Relaxed structures from a DFT study of these cases:
- a regular C-C bond with added S near the interface of SiO2 on the polar faces of 4H-SiC (model 4)
- a regular C-C bond near the interface of SiO2 on the polar faces of 4H-SiC (model 4)

They can include metastable forms and reference structures, such as a clean host or a free molecule. Learned potentials proposed many of the starting structures, and made any amorphous part.

A periodic cell (C92H8O62SSi118, charge +2), relaxed in r2SCAN:
281
Lattice="11.0972 0 0 -0.4268 11.089 0 -0.2095 -0.4619 25.8273" pbc="T T T"
C 10.221 9.209 0.548
C 8.892 4.115 0.646
C 1.653 0.388 0.701
C 9.744 1.121 0.71
C 6.72 1.917 0.684
C 0.769 3.325 0.703
C 2.194 8.557 0.749
C 7.185 9.959 0.672
C 4.19 10.663 0.734
C 3.774 2.572 0.82
C 5.928 4.709 0.797
C 2.953 5.53 0.769
C -0.04 6.274 0.752
C 8.051 7.03 0.786
C 5.075 7.732 0.819
Si 6.319 0.157 1.251
Si 0.356 1.607 1.333
Si 8.456 2.372 1.293
Si 2.479 3.815 1.345
Si 10.598 4.565 1.334
Si 1.681 6.787 1.293
Si 9.774 7.522 1.301
Si 0.804 9.749 1.302
Si 8.928 10.46 1.251
Si 3.351 0.84 1.366
Si 7.635 5.305 1.366
Si 4.646 6.007 1.357
Si 6.772 8.238 1.376
Si 5.446 3.053 1.509
Si 3.848 8.975 1.508
C 6.356 0.126 3.191
C 0.369 1.594 3.226
C 8.477 2.345 3.208
C 2.495 3.809 3.247
C 10.608 4.554 3.23
C 1.667 6.787 3.209
C 9.77 7.52 3.211
C 0.801 9.721 3.207
C 8.918 10.458 3.177
C 3.361 0.842 3.258
C 5.482 3.056 3.343
C 7.629 5.291 3.257
C 4.661 6.013 3.257
C 6.781 8.254 3.26
C 3.815 8.983 3.342
Si 9.757 1.099 3.836
Si -0.046 6.284 3.842
Si 10.19 9.232 3.844
Si 7.21 9.981 3.845
Si 1.649 0.357 3.86
Si 6.788 1.829 3.881
Si 3.766 2.568 3.905
Si 0.789 3.318 3.863
Si 8.911 4.055 3.868
Si 5.932 4.791 3.907
Si 2.938 5.535 3.858
Si 8.069 7.018 3.868
Si 5.093 7.736 3.91
Si 2.083 8.492 3.878
Si 4.236 10.722 3.89
C 1.646 0.362 5.749
C 9.752 1.102 5.738
C 0.786 3.318 5.749
C 2.93 5.54 5.745
C -0.057 6.281 5.736
C 10.184 9.24 5.737
C 7.201 9.983 5.745
C 6.781 1.835 5.77
C 3.776 2.575 5.779
C 8.905 4.055 5.757
C 5.926 4.797 5.781
C 8.056 7.018 5.757
C 5.075 7.752 5.782
C 2.073 8.499 5.76
C 4.225 10.722 5.772
Si 8.057 0.606 6.402
Si 5.072 1.348 6.411
Si 2.067 2.09 6.391
Si 10.184 2.819 6.393
Si 7.208 3.559 6.408
Si 4.212 4.303 6.388
Si 1.222 5.042 6.372
Si 9.336 5.779 6.382
Si 6.351 6.519 6.407
Si 3.36 7.261 6.39
Si 0.365 8.004 6.382
Si 8.478 8.746 6.382
Si 5.503 9.483 6.405
Si 2.51 10.225 6.389
Si 10.608 10.963 6.378
C -0.066 -0.116 8.272
C 8.047 0.61 8.3
C 5.068 1.346 8.306
C 2.067 2.102 8.276
C 10.179 2.821 8.298
C 7.203 3.562 8.305
C 4.211 4.3 8.268
C 1.218 5.045 8.258
C 9.325 5.78 8.274
C 6.333 6.521 8.289
C 3.354 7.262 8.277
C 0.359 8.008 8.274
C 8.467 8.749 8.277
C 5.495 9.486 8.304
C 2.506 10.228 8.28
Si 1.646 0.381 8.89
Si 9.745 1.097 8.938
Si 6.77 1.843 8.945
Si 3.778 2.583 8.898
Si 0.786 3.335 8.916
Si 8.91 4.062 8.935
Si 5.909 4.794 8.912
Si 2.927 5.528 8.884
Si -0.064 6.272 8.886
Si 8.036 7.018 8.894
Si 5.055 7.762 8.922
Si 2.074 8.499 8.893
Si 10.172 9.253 8.894
Si 7.199 9.982 8.941
Si 4.208 10.711 8.941
C 1.65 0.39 10.758
C 9.735 1.091 10.843
C 6.771 1.843 10.843
C 3.782 2.573 10.771
C 0.783 3.34 10.814
C 8.915 4.064 10.838
C 5.902 4.785 10.794
C 2.932 5.51 10.751
C -0.058 6.268 10.758
C 8.029 7.014 10.761
C 5.051 7.762 10.813
C 2.074 8.491 10.768
C 10.175 9.256 10.771
C 7.199 9.983 10.844
C 4.206 10.701 10.848
Si 9.752 7.514 11.334
Si 3.35 0.876 11.428
Si 0.35 1.608 11.412
Si 5.459 3.064 11.446
Si 2.512 3.789 11.425
Si 7.603 5.291 11.421
Si 4.615 6.029 11.405
Si 1.657 6.748 11.364
Si 6.766 8.257 11.441
Si 0.799 9.753 11.359
Si 6.34 0.125 11.499
Si 8.471 2.35 11.498
Si 10.615 4.586 11.501
Si 3.749 8.972 11.484
Si 8.902 10.447 11.524
C 9.748 7.508 13.148
C 1.694 6.689 13.204
C 0.839 9.794 13.199
C 3.384 1.008 13.347
C 0.33 1.61 13.265
C 2.616 3.665 13.335
C 7.566 5.277 13.299
C 4.595 6.029 13.273
C 6.775 8.25 13.329
C 6.338 0.128 13.404
C 8.454 2.363 13.413
C 5.312 3.014 13.364
C 3.727 8.962 13.441
C 10.64 4.611 13.496
C 8.909 10.413 13.541
C 3.777 2.53 13.793
Si 8.099 7.016 13.835
Si 1.631 0.406 13.864
Si 5.821 4.789 13.908
Si 2.933 5.463 13.91
Si 5.088 7.707 13.943
Si 1.899 8.418 13.94
Si 9.757 1.103 14.004
Si 0.834 3.279 13.974
Si 8.862 4.115 14.04
Si 0 6.476 13.951
Si 10.346 9.096 13.953
Si 4.184 10.723 13.985
Si 6.737 1.864 14.054
Si 7.132 9.94 14.092
C 0.379 8.011 15.162
O 8.438 6.988 15.439
O 1.427 0.435 15.512
O 5.682 4.932 15.532
O 2.819 5.47 15.537
O 9.996 1.197 15.637
S 3.91 2.521 15.599
O 0.805 3.016 15.612
O 5.375 7.522 15.551
O 4.209 10.555 15.615
O 6.984 1.974 15.671
O 8.616 4.367 15.657
O 6.766 9.899 15.718
H 3.048 1.526 15.867
Si 0.395 1.535 16.192
H 0.383 8.068 16.243
Si 8.47 5.762 16.512
Si 5.627 6.235 16.528
Si 5.433 10.22 16.639
Si 2.914 5.529 17.16
Si 6.758 1.885 17.279
O 7.059 6.047 17.313
O 9.806 5.763 17.401
O 6.12 0.437 17.54
O 1.457 6.134 17.548
O 4.323 6.306 17.485
O 5.71 3.022 17.738
O 0.544 1.458 17.767
O 4.918 9.19 17.793
O 3.232 4.168 17.986
O 8.081 1.915 18.228
Si -0.012 6.234 18.255
O -0.348 7.787 18.591
Si 4.524 3.503 18.734
O 10.513 10.406 19.179
Si 0.252 0.898 19.257
Si 4.596 9.628 19.338
O 3.922 -0.281 19.444
O 3.834 2.263 19.452
O 0.065 5.251 19.558
Si -0.003 8.97 19.642
Si 8.528 1.965 19.803
O 5.347 4.398 19.815
O 1.599 9.012 19.774
O 10.152 1.817 19.855
O 5.96 10.073 20.022
O 1.621 0.985 20.109
Si 3.238 0.977 20.178
O 2.276 6.477 20.241
O 4.056 8.377 20.221
O 7.908 3.382 20.35
Si 2.55 8.03 20.639
O 8.013 0.77 20.784
Si 1.111 5.458 20.759
Si 6.456 3.893 20.9
O 8.243 9.254 20.932
O -0.507 8.503 21.112
Si 7.087 10.359 21.1
O 1.842 4.157 21.4
O 5.841 2.575 21.607
O 3.669 1.08 21.75
O 8.597 6.742 21.737
Si 9.16 8.258 21.797
O 6.587 5.105 21.954
O 0.414 6.172 22.037
O 2.161 8.216 22.221
Si 4.592 2.154 22.517
O 6.57 10.076 22.617
Si 7.526 6.108 22.778
Si 2.474 4.372 22.896
O 3.814 3.507 22.957
Si 1.405 7.019 23.03
O 2.633 5.952 23.313
O 6.663 7.375 23.404
O 9.185 8.566 23.409
Si 6.267 8.942 23.731
O 5.211 1.531 23.894
O 8.285 5.197 23.931
O 7.665 2.56 24.048
O 4.659 9.019 23.959
O 2.984 -0.346 24.136
O 1.009 1.43 24.103
O 10.135 3.248 24.092
O 1.498 3.925 24.085
O -0.008 10.056 24.071
O 0.343 7.462 24.18
Si 10.384 8.674 24.498
Si 8.672 3.734 24.575
Si 1.484 0.001 24.663
Si 0.491 2.846 24.675
Si 6.281 2.276 24.848
Si 3.48 9.625 24.861
O 7.049 9.481 25.059
O 5.751 3.84 25.218
O 2.458 8.331 25.201
H 9.539 0.668 25.437
H 2.779 5.079 25.505
H -0.252 5.796 25.484
H 7.803 6.566 25.523
H 3.632 2.122 25.553
H 4.808 7.277 25.553

A periodic cell (C92H8O62SSi118, charge +3, net moment 1 μB), relaxed in r2SCAN:
281
Lattice="11.0972 0 0 -0.4268 11.089 0 -0.2095 -0.4619 25.8273" pbc="T T T"
C 10.215 9.21 0.547
C 8.885 4.117 0.642
C 1.647 0.388 0.699
C 9.739 1.123 0.708
C 6.715 1.918 0.684
C 0.762 3.326 0.702
C -0.045 6.274 0.75
C 2.19 8.557 0.742
C 7.179 9.958 0.66
C 4.185 10.663 0.73
C 3.768 2.573 0.818
C 5.923 4.707 0.792
C 2.949 5.53 0.767
C 8.046 7.031 0.781
C 5.069 7.732 0.816
Si 6.312 0.161 1.25
Si 0.35 1.609 1.334
Si 8.45 2.375 1.293
Si 2.471 3.816 1.345
Si 10.591 4.566 1.334
Si 1.673 6.788 1.293
Si 9.768 7.524 1.302
Si 0.795 9.753 1.303
Si 8.922 10.464 1.25
Si 3.344 0.843 1.366
Si 7.63 5.308 1.366
Si 4.639 6.009 1.359
Si 6.766 8.241 1.374
Si 5.439 3.053 1.509
Si 3.843 8.98 1.509
C 6.353 0.125 3.188
C 0.365 1.593 3.226
C 8.473 2.345 3.207
C 2.49 3.808 3.247
C 10.604 4.553 3.23
C 1.662 6.787 3.208
C 9.765 7.519 3.21
C 0.796 9.721 3.205
C 8.913 10.459 3.174
C 3.357 0.842 3.257
C 5.477 3.055 3.343
C 7.624 5.291 3.255
C 4.657 6.013 3.256
C 6.777 8.255 3.257
C 3.811 8.983 3.34
Si 9.754 1.098 3.839
Si -0.05 6.282 3.844
Si 10.187 9.23 3.846
Si 7.207 9.979 3.847
Si 1.646 0.356 3.862
Si 6.786 1.827 3.882
Si 3.763 2.567 3.908
Si 0.786 3.317 3.865
Si 8.908 4.053 3.87
Si 5.93 4.789 3.909
Si 2.935 5.533 3.86
Si 8.066 7.017 3.87
Si 5.091 7.734 3.911
Si 2.08 8.49 3.881
Si 4.233 10.721 3.892
C 9.75 1.101 5.739
C 2.927 5.54 5.746
C -0.06 6.281 5.737
C 10.181 9.24 5.737
C 7.199 9.983 5.745
C 1.644 0.361 5.75
C 6.779 1.834 5.77
C 3.773 2.574 5.78
C 0.783 3.317 5.751
C 8.903 4.054 5.757
C 5.924 4.796 5.781
C 8.053 7.018 5.757
C 5.073 7.751 5.782
C 2.07 8.498 5.761
C 4.223 10.721 5.772
Si 8.056 0.605 6.404
Si 5.071 1.347 6.411
Si 2.065 2.089 6.392
Si 10.181 2.818 6.395
Si 7.206 3.558 6.41
Si 4.21 4.302 6.389
Si 1.219 5.041 6.374
Si 9.334 5.778 6.385
Si 6.349 6.517 6.409
Si 3.358 7.26 6.391
Si 0.362 8.003 6.384
Si 8.476 8.744 6.383
Si 5.501 9.482 6.405
Si 2.507 10.224 6.39
Si 10.606 10.962 6.38
C -0.066 -0.119 8.276
C 8.049 0.608 8.304
C 5.069 1.344 8.306
C 2.067 2.1 8.28
C 10.178 2.819 8.302
C 7.203 3.561 8.307
C 4.211 4.3 8.269
C 1.217 5.042 8.261
C 9.324 5.778 8.277
C 6.333 6.519 8.292
C 3.354 7.261 8.278
C 0.358 8.006 8.277
C 8.468 8.746 8.278
C 5.496 9.483 8.305
C 2.506 10.226 8.282
Si 1.646 0.378 8.887
Si 9.746 1.095 8.939
Si 6.773 1.841 8.943
Si 3.78 2.582 8.892
Si 0.785 3.332 8.916
Si 8.909 4.059 8.936
Si 5.91 4.791 8.912
Si 2.928 5.527 8.882
Si -0.064 6.269 8.887
Si 8.037 7.015 8.895
Si 5.056 7.759 8.921
Si 2.075 8.496 8.892
Si 10.172 9.249 8.894
Si 7.201 9.978 8.94
Si 4.21 10.708 8.933
C 1.651 0.387 10.765
C 6.772 1.842 10.846
C 3.784 2.575 10.77
C 0.784 3.337 10.823
C 8.914 4.061 10.843
C 5.902 4.784 10.799
C 2.932 5.511 10.753
C -0.059 6.267 10.761
C 8.029 7.012 10.765
C 5.052 7.76 10.815
C 2.074 8.489 10.771
C 10.175 9.253 10.775
C 7.2 9.979 10.845
C 4.21 10.698 10.845
C 9.739 1.089 10.854
Si 9.752 7.509 11.334
Si 0.799 9.742 11.349
Si 3.363 0.874 11.4
Si 0.353 1.605 11.407
Si 5.464 3.06 11.439
Si 2.516 3.79 11.411
Si 7.605 5.288 11.421
Si 4.618 6.027 11.404
Si 1.657 6.745 11.359
Si 6.768 8.251 11.44
Si 6.346 0.119 11.488
Si 8.475 2.346 11.497
Si 10.614 4.585 11.496
Si 3.754 8.967 11.478
Si 8.902 10.441 11.519
C 1.691 6.693 13.202
C 9.748 7.507 13.151
C 0.837 9.792 13.203
C 3.395 1.013 13.335
C 0.341 1.606 13.293
C 2.617 3.676 13.332
C 7.568 5.275 13.302
C 4.597 6.031 13.275
C 6.775 8.246 13.332
C 6.337 0.125 13.395
C 8.461 2.357 13.429
C 5.316 3.017 13.37
C 3.73 8.965 13.447
C 10.641 4.608 13.505
C 8.908 10.409 13.557
Si 1.66 0.408 13.752
C 3.771 2.565 13.777
Si 8.096 7.015 13.835
Si 5.821 4.795 13.911
Si 2.934 5.483 13.906
Si -0.002 6.481 13.948
Si 5.089 7.707 13.944
Si 1.903 8.414 13.937
Si 9.757 1.093 14
Si 6.734 1.859 14.034
Si 0.836 3.299 13.957
Si 8.855 4.118 14.041
Si 10.332 9.094 13.954
Si 4.189 10.726 13.966
Si 7.119 9.936 14.087
C 0.38 8.021 15.163
O 8.435 6.981 15.441
O 5.682 4.932 15.535
O 2.802 5.481 15.535
O 1.499 0.443 15.551
O 10.054 1.166 15.647
S 3.77 2.583 15.562
O 0.852 3.032 15.619
O 5.363 7.521 15.557
O 4.154 10.622 15.617
O 6.902 1.96 15.662
O 8.609 4.353 15.662
O 6.71 9.9 15.707
H 2.324 0.28 16.048
Si 0.374 1.621 16.247
H 0.377 8.061 16.246
Si 8.463 5.755 16.514
Si 5.622 6.233 16.533
Si 5.389 10.224 16.636
Si 2.896 5.552 17.159
Si 6.703 1.881 17.272
O 7.054 6.042 17.318
O 9.803 5.749 17.396
O 1.443 6.164 17.545
O 4.316 6.299 17.491
O 6.107 0.421 17.554
O 5.584 2.977 17.666
O 0.613 1.444 17.789
O 4.843 9.2 17.778
O 3.183 4.17 17.965
O 8.024 1.962 18.214
Si -0.026 6.236 18.258
O -0.383 7.784 18.596
Si 4.466 3.496 18.724
O 10.498 10.404 19.163
Si 0.237 0.888 19.286
Si 4.562 9.638 19.336
O 3.892 -0.262 19.444
O 3.761 2.283 19.47
O 0.063 5.242 19.549
Si -0.026 8.964 19.645
O 10.122 1.823 19.803
Si 8.494 1.975 19.789
O 5.346 4.376 19.768
O 1.577 9.006 19.761
O 5.94 10.071 19.999
O 1.587 0.971 20.157
Si 3.209 0.982 20.206
O 2.265 6.476 20.238
O 4.032 8.388 20.222
O 7.897 3.39 20.352
Si 2.529 8.03 20.637
O 7.993 0.767 20.756
Si 1.101 5.455 20.758
Si 6.437 3.898 20.886
O 8.225 9.257 20.923
O 10.573 8.515 21.118
Si 7.064 10.356 21.084
O 1.832 4.156 21.402
O 5.822 2.58 21.592
O 8.581 6.746 21.732
O 3.658 1.082 21.766
Si 9.139 8.264 21.797
O 6.559 5.119 21.929
O 0.396 6.174 22.028
O 2.137 8.22 22.215
Si 4.584 2.163 22.521
O 6.547 10.077 22.602
Si 7.505 6.109 22.766
Si 2.466 4.377 22.898
O 3.813 3.52 22.956
Si 1.385 7.02 23.025
O 2.616 5.958 23.309
O 6.647 7.378 23.396
O 9.166 8.573 23.408
Si 6.251 8.944 23.721
O 5.207 1.536 23.892
O 8.26 5.194 23.918
O 7.661 2.557 24.045
O 4.645 9.018 23.955
O 2.973 -0.343 24.134
O 0.991 1.43 24.1
O 10.131 3.263 24.088
O 1.499 3.922 24.09
O -0.019 10.055 24.068
O 0.325 7.461 24.176
Si 10.371 8.676 24.494
Si 8.664 3.738 24.568
Si 1.472 0.003 24.659
Si 0.482 2.849 24.673
Si 6.279 2.276 24.847
Si 3.47 9.628 24.857
O 7.032 9.488 25.051
O 5.752 3.842 25.217
O 2.443 8.335 25.2
H 9.535 0.671 25.435
H 2.775 5.079 25.504
H -0.257 5.795 25.482
H 7.8 6.563 25.518
H 4.801 7.275 25.55
H 3.626 2.122 25.551

A periodic cell (C92H8O62SSi118, charge +3, net moment 1 μB), relaxed in r2SCAN:
281
Lattice="11.0972 0 0 -0.4268 11.089 0 -0.2095 -0.4619 25.8273" pbc="T T T"
C 10.212 9.208 0.55
C 8.879 4.116 0.644
C 1.643 0.387 0.703
C 9.734 1.121 0.711
C 6.709 1.917 0.687
C 0.757 3.325 0.705
C 2.186 8.556 0.745
C 7.175 9.957 0.662
C 4.181 10.662 0.735
C 3.763 2.571 0.822
C 5.918 4.705 0.795
C 2.944 5.528 0.771
C -0.05 6.272 0.752
C 8.041 7.03 0.784
C 5.064 7.73 0.82
Si 6.307 0.16 1.254
Si 0.345 1.608 1.337
Si 8.444 2.373 1.295
Si 2.466 3.814 1.348
Si 10.585 4.565 1.336
Si 1.668 6.787 1.295
Si 9.764 7.523 1.304
Si 0.791 9.752 1.306
Si 8.918 10.463 1.253
Si 3.339 0.841 1.37
Si 7.625 5.306 1.368
Si 4.634 6.008 1.362
Si 6.761 8.239 1.376
Si 5.434 3.051 1.512
Si 3.839 8.979 1.513
C 6.349 0.123 3.192
C 0.361 1.592 3.23
C 8.469 2.343 3.21
C 10.599 4.552 3.233
C 1.658 6.786 3.211
C 9.761 7.518 3.213
C 0.792 9.719 3.209
C 8.909 10.457 3.178
C 3.353 0.841 3.261
C 5.473 3.054 3.346
C 2.486 3.806 3.251
C 7.619 5.289 3.258
C 4.653 6.011 3.26
C 6.773 8.253 3.261
C 3.807 8.981 3.345
Si 9.75 1.096 3.843
Si -0.054 6.28 3.848
Si 10.183 9.228 3.849
Si 1.643 0.354 3.866
Si 6.782 1.825 3.886
Si 3.759 2.565 3.912
Si 0.781 3.315 3.869
Si 8.904 4.051 3.873
Si 5.925 4.787 3.913
Si 2.931 5.531 3.864
Si 8.062 7.014 3.874
Si 5.087 7.732 3.916
Si 2.076 8.488 3.885
Si 7.204 9.977 3.851
Si 4.23 10.719 3.897
C 9.745 1.099 5.744
C 2.923 5.538 5.75
C -0.065 6.279 5.741
C 10.177 9.238 5.741
C 7.195 9.981 5.749
C 1.639 0.36 5.754
C 6.773 1.833 5.774
C 3.768 2.573 5.785
C 0.779 3.316 5.755
C 8.898 4.052 5.761
C 5.919 4.795 5.786
C 8.049 7.016 5.761
C 5.068 7.749 5.787
C 2.066 8.497 5.764
C 4.218 10.72 5.777
Si 8.051 0.603 6.409
Si 5.066 1.345 6.418
Si 2.061 2.087 6.399
Si 10.177 2.816 6.401
Si 7.201 3.556 6.415
Si 4.205 4.3 6.396
Si 1.215 5.039 6.38
Si 9.33 5.775 6.389
Si 6.345 6.515 6.415
Si 3.354 7.258 6.398
Si 0.359 8.001 6.389
Si 8.473 8.742 6.389
Si 5.497 9.48 6.411
Si 2.504 10.221 6.396
Si 10.602 10.959 6.386
C 11.027 -0.12 8.28
C 8.042 0.607 8.307
C 5.063 1.343 8.312
C 2.061 2.099 8.284
C 10.173 2.818 8.305
C 7.197 3.559 8.312
C 4.205 4.298 8.275
C 1.212 5.042 8.265
C 9.32 5.776 8.28
C 6.327 6.517 8.297
C 3.349 7.259 8.283
C 0.354 8.005 8.281
C 8.464 8.744 8.282
C 5.49 9.482 8.309
C 2.501 10.224 8.286
Si 1.641 0.377 8.898
Si 9.74 1.094 8.946
Si 3.773 2.58 8.902
Si 0.779 3.333 8.925
Si 8.904 4.059 8.944
Si 5.902 4.789 8.92
Si 2.92 5.527 8.892
Si -0.07 6.269 8.895
Si 8.031 7.013 8.902
Si 5.049 7.759 8.929
Si 2.068 8.497 8.903
Si 10.167 9.25 8.903
Si 7.196 9.977 8.945
Si 4.203 10.707 8.945
Si 6.766 1.841 8.95
C 1.648 0.387 10.769
C 3.777 2.571 10.777
C 0.779 3.338 10.825
C 8.909 4.06 10.848
C 5.896 4.78 10.807
C 2.926 5.509 10.76
C -0.063 6.265 10.767
C 8.025 7.008 10.768
C 5.046 7.758 10.821
C 2.069 8.488 10.78
C 10.173 9.252 10.78
C 7.198 9.976 10.846
C 9.733 1.088 10.851
C 6.767 1.84 10.852
C 4.202 10.698 10.853
Si 9.747 7.51 11.343
Si 3.352 0.872 11.426
Si 0.349 1.604 11.42
Si 5.453 3.057 11.448
Si 2.509 3.788 11.422
Si 7.598 5.286 11.43
Si 4.61 6.025 11.412
Si 1.651 6.746 11.372
Si 6.764 8.25 11.444
Si 0.795 9.749 11.371
Si 6.343 0.115 11.492
Si 8.471 2.344 11.506
Si 10.609 4.584 11.508
Si 3.747 8.967 11.489
Si 8.9 10.443 11.529
C 1.687 6.689 13.215
C 9.742 7.505 13.158
C 0.835 9.795 13.213
C 0.331 1.607 13.275
C 2.613 3.665 13.339
C 7.559 5.271 13.31
C 4.59 6.027 13.282
C 6.772 8.242 13.332
C 6.342 0.118 13.393
C 3.384 1.008 13.351
C 8.454 2.356 13.429
C 5.31 3.009 13.386
C 10.632 4.608 13.508
C 3.725 8.961 13.459
C 8.908 10.409 13.551
C 3.741 2.541 13.775
Si 8.093 7.012 13.842
Si 1.636 0.407 13.875
Si 5.814 4.791 13.92
Si 2.925 5.474 13.914
Si 5.087 7.703 13.948
Si 9.764 1.097 14.018
Si 6.737 1.85 14.037
Si 0.819 3.28 13.972
Si 8.852 4.112 14.05
Si -0.009 6.476 13.962
Si 1.89 8.419 13.954
Si 10.338 9.095 13.961
Si 4.193 10.717 13.963
Si 7.132 9.93 14.085
C 0.37 8.013 15.173
O 8.424 6.978 15.447
O 1.493 0.467 15.525
O 5.65 4.915 15.546
O 2.814 5.436 15.547
O 10.032 1.191 15.65
S 3.707 2.595 15.596
O 0.834 3.022 15.617
O 5.37 7.512 15.557
O 4.231 10.654 15.617
O 6.886 1.956 15.666
O 8.591 4.35 15.666
O 6.752 9.879 15.709
H 4.113 1.313 15.837
Si 0.434 1.533 16.206
H 0.368 8.071 16.254
Si 8.453 5.75 16.518
Si 5.61 6.228 16.538
Si 5.443 10.211 16.645
Si 2.885 5.554 17.173
Si 6.714 1.883 17.281
O 7.04 6.029 17.319
O 9.79 5.749 17.402
O 1.431 6.164 17.541
O 4.303 6.312 17.492
O 6.173 0.402 17.568
O 5.524 2.929 17.634
O 0.571 1.46 17.78
O 4.868 9.194 17.776
O 3.181 4.187 17.999
O 8.009 2.026 18.239
Si -0.037 6.236 18.259
O -0.389 7.783 18.598
Si 4.46 3.489 18.736
O 10.483 10.403 19.166
Si 0.233 0.89 19.259
Si 4.565 9.631 19.331
O 3.909 -0.258 19.44
O 3.756 2.291 19.5
O 0.053 5.242 19.551
Si -0.032 8.97 19.641
O 5.388 4.357 19.745
O 10.122 1.814 19.825
Si 8.504 1.986 19.81
O 1.572 9.012 19.762
O 5.941 10.046 20.009
O 1.583 0.958 20.144
Si 3.2 0.971 20.204
O 2.254 6.475 20.237
O 4.023 8.38 20.209
O 7.92 3.394 20.407
Si 2.52 8.03 20.632
O 7.973 0.769 20.751
Si 1.091 5.453 20.758
Si 6.446 3.893 20.901
O 8.229 9.262 20.932
O 10.573 8.508 21.116
Si 7.062 10.356 21.086
O 1.824 4.156 21.404
O 5.81 2.583 21.601
O 8.572 6.746 21.733
O 3.651 1.066 21.768
Si 9.14 8.261 21.797
O 6.542 5.123 21.938
O 0.391 6.17 22.033
O 2.137 8.218 22.214
Si 4.57 2.153 22.521
O 6.547 10.08 22.608
Si 7.498 6.11 22.768
Si 2.456 4.375 22.899
O 3.794 3.505 22.964
Si 1.384 7.018 23.023
O 2.614 5.955 23.311
O 6.644 7.379 23.405
O 9.167 8.565 23.411
Si 6.25 8.946 23.723
O 5.197 1.531 23.896
O 8.254 5.192 23.919
O 7.652 2.555 24.048
O 4.644 9.018 23.962
O 2.969 -0.346 24.139
O 0.994 1.432 24.105
O 10.122 3.254 24.093
O 1.484 3.93 24.093
O -0.025 10.057 24.074
O 0.329 7.462 24.18
Si 10.37 8.673 24.494
Si 8.656 3.736 24.568
Si 1.468 0.003 24.662
Si 0.476 2.849 24.674
Si 6.269 2.274 24.847
Si 3.467 9.627 24.86
O 7.031 9.49 25.056
O 5.743 3.84 25.221
O 2.442 8.333 25.206
H 9.531 0.668 25.438
H 2.77 5.078 25.507
H -0.261 5.795 25.484
H 7.796 6.562 25.521
H 3.621 2.12 25.555
H 4.797 7.275 25.554
